Q: What does rev-vdW-DF2 give for Ge2BiSbSe5 [R3m] (remark: doubtful: the gap is so narrow that the bands may be crossed or inverted)?
A: The computed E_g is 0.03 eV.